Calculated properties

[PET-OMat-S (machine-learned potential)] monoclinic CrNbP8 (C2, monoclinic): lowest optical phonon at the zone centre (negative if imaginary) = 125.3 cm⁻¹
[DFT-PBEsol] monoclinic BaCd4Si4Sr (Cm, monoclinic): volume = 23 Å³/atom
[Stillinger-Weber (force field)] trigonal HgSSeZn (P3m1, trigonal), -2.4% biaxial strain in the (10-10) plane: energy relative to the unstrained cell = 9.592 meV/atom, mean in-plane stress, positive in tension = -2.695 GPa
[rev-vdW-DF2] GeSi3O8 (P2/m), -1.2% uniaxial strain along [100]: calculated smallest direct gap = 3.801 eV
[vdW-DF2] rutile HfO2 (P42/mnm): formation energy = -3.9 eV/atom; vs experimental value: HfO2 (monoclinic, P21/c): formation enthalpy = -1113 kJ/mol (298 K)
[LDA+U] rhombohedral BiFeO3 (R3c), at 5 GPa: net magnetic moment = 0.0 μB/atom; vs experimental value: BiFeO3 (perovskite): saturation moment per atom = 0.01 μB (in a saturating field, 5 K, weak ferromagnetism of canted antiferromagnet, epitaxial film, SQUID magnetometry)
[DFT (r2SCAN)] orthorhombic AlMo (Cmmm, orthorhombic): lowest optical phonon at the zone centre (negative if imaginary) = 93.06 cm⁻¹
[hybrid DFT (HSE06)] In4P2AsSb (P-4m2), at 8 GPa: calculated band gap = 1.0 eV
[SevenNet-0 (machine-learned potential)] tetragonal GaInN2 (P-4m2, tetragonal), -1% biaxial strain in the (001) plane: volume = 14 Å³/atom
[GLLB-SC] SnGeSi10 (Cm), -2% biaxial strain in the (100) plane: hole mass (harmonic mean over directions) = 0.226 m_e
[DFT-PBE] WMo3N2 (Imm2): lattice constant a = 4.213 Å, lattice constant b = 4.241 Å, lattice constant c = 8.236 Å, density = 11.28 g/cm³, mean distance to the nearest neighbour = 2.121 Å, shortest distance from N to its first shell of neighbours = 2.113 Å
[PET-OMAD-S (machine-learned potential)] hexagonal Al6CoCu (P-6m2, hexagonal), at 2.5 GPa: volume = 14 Å³/atom
[DFT-PBEsol] TiTaGe2 (Pmm2), +1.2% biaxial strain in the (001) plane: longest distance from Ta to its first shell of neighbours = 2.994 Å, strain normal to the (001) plane = -1.415 %
[DFT-PBEsol] monoclinic O9P2Te2 (Cc, monoclinic): hole mass (harmonic mean over directions) = 2.431 m_e
[PET-OMat-S (machine-learned potential)] orthorhombic CuPt (Amm2, orthorhombic): volume = 15 Å³/atom
[hybrid DFT (HSE06)] CdZnTe2 (P3m1), -0.8% biaxial strain in the (0001) plane: calculated band gap = 1.5 eV
[DFT (r2SCAN)] rhombohedral Co3FeZr2 (R-3m, rhombohedral): net magnetic moment = 0.8 μB/atom
[HSE06@PBE] Cs2Zn2Sb2SeS5 (Cm): calculated smallest direct gap = 1.711 eV
[DFT-PBEsol] GeSiCSn (P3m1), at 16 GPa: density of states within about 0.4 eV of the Fermi level = 0.239 states/eV per atom
[DFT-PBE] BaSrHfTiO6 (F-43m): lattice constant a = 8.168 Å, density = 6.671 g/cm³, mean distance to the nearest neighbour = 2.180 Å
[DFT-PBEsol] IrPtGeSi (P21/m): shortest distance from Pt to its first shell of neighbours = 2.449 Å, longest distance from Pt to its first shell of neighbours = 2.793 Å
[DFT (r2SCAN)] orthorhombic Nb3O8W (Cmmm, orthorhombic), at 9 GPa: density of states within about 0.4 eV of the Fermi level = 0.402 states/eV per atom
[DFT-PBEsol] KLaRu2O6 (Amm2) (remark: without LO-TO splitting): highest zone-center phonon frequency = 786 cm-1
[PBE+U] tetragonal Al2O6SrZr (I-42m, tetragonal): hole mass (harmonic mean over directions) = 0.988 m_e